| compound | space group | method | remark | result |
|---|---|---|---|---|
| InHf4S8 | R-3m, no. 166 | r2SCAN+rVV10 | metallic, and in good metals electrons carry most of the heat | bulk over shear modulus 1.14; longitudinal sound speed 3.24 km/s; transverse sound speed 2.06 km/s; mean sound speed 2.26 km/s; Debye temperature 229 K; minimum lattice thermal conductivity 0.47 W/(m K) |
| SrZn2AsN | Cmcm | r2SCAN | - | electron density of states mass 1.0 m_e; effective density of conduction states at 300 K 2.6e+19 per cm³; distance to the next conduction band 0.00 eV; hole mass 0.20 m_e; hole density of states mass 0.51 m_e; effective density of valence states at 300 K 9.2e+18 per cm³ |
| Th2AlH4 | I4/mcm, no. 140 | r2SCAN | - | bulk modulus 101 GPa |
| HgNp(SO4)2 | P-3m1, no. 164 | r2SCAN+rVV10 shifted to the HSE06 gap | - | refractive index at long wavelengths 1.91; electronic permittivity 3.63; refractive index at 589 nm 2.13; birefringence at long wavelengths 0.236; birefringence at 589 nm 0.922; onset of direct absorption at 1 per μm 1.62 eV |
| W5Ir6Pt | Immm, no. 71 | r2SCAN | - | nearest neighbours (W–Ir) 2.71 Å; nearest neighbours (Ir–Pt) 2.77 Å |
| TlNiSbS3 | P21/m | r2SCAN+rVV10 | - | energy above hull 99 meV/atom; cohesive energy 3.56 eV/atom; density 5.33 g/cm³; formation energy with spin-orbit coupling -0.321 eV/atom |
| ZrTaRu2 | P4/mmm, no. 123 | r2SCAN | - | formation energy -0.53 eV per atom |
| Li3Nd2(BO3)3 | P21/c, no. 14 | r2SCAN shifted to the HSE06 gap | - | refractive index at 589 nm (along a) 1.74; refractive index at 589 nm (along b) 1.81; refractive index at 589 nm (perpendicular to the ab plane) 1.81 |
| Rh4Ga3Ge | P4/mmm, no. 123 | r2SCAN | - | absorption of a small sphere in water (400 to 700 nm) 16 μm²/μm³; absorption of a small sphere in water (700 to 1350 nm) 6.2 μm²/μm³ |
| C8H6BCl2N | P-1, no. 2 | HSE06 | - | calculated least direct gap 3.79 eV; calculated band gap with spin-orbit coupling 3.79 eV |
| AgGaSeS | I212121 | r2SCAN | - | mean Bader basin volume (Ag) 22.3 Å³; mean Bader basin volume (Ga) 13.6 Å³; mean Bader basin volume (Se) 30.2 Å³; mean Bader basin volume (S) 26.2 Å³ |
| Rh2FeSi | I4/mmm, no. 139 | r2SCAN | - | electrons per atom (filled shells, Rh 4d) 8.4; band centre from the Fermi level (filled shells, Rh 4d) -3.52 eV; electrons per atom (filled shells, Fe 3d) 6.5; band centre from the Fermi level (filled shells, Fe 3d) -4.07 eV; electrons per atom (filled shells, Si 3p) 2.9; band centre from the Fermi level (filled shells, Si 3p) -5.09 eV |
| La8PtAs3Te4 | R-3m, no. 166 | r2SCAN+rVV10 | - | band centre from the Fermi level (filled shells, Te 5p) -3.53 eV |
| RhZnGa | Pmmm, no. 47 | r2SCAN | - | elastic constant (C44) 19.9 GPa; elastic constant (C55) 60.9 GPa; elastic constant (C66) 77.1 GPa |
| Rb3PmSm2S6 | C2/m, no. 12 | r2SCAN+rVV10 | - | volume 28.3 Å³ per atom |
| Sc3Zr2Al3 | Immm, no. 71 | r2SCAN | - | interband ε2 (0.5 eV) 50; interband ε2 (0.75 eV) 46; interband ε2 (1 eV) 36; interband ε2 (1.25 eV) 31; interband ε2 (1.5 eV) 28; interband ε2 (2 eV) 22 |